{"formula": "Ag₂CdSiS₂Se₂", "sg": "C2", "case": "-1.6% biaxial strain in the (001) plane", "xc": "mBJ", "electron effective mass m* [m_e]": 0.24}
{"formula": "Au₂AsPSe₈", "sg": "P-4", "xc": "TM", "remark": "doubtful: it relaxed to a cell whose proportions differ from the given one's by over 8%", "electron effective mass m* [m_e]": 0.94}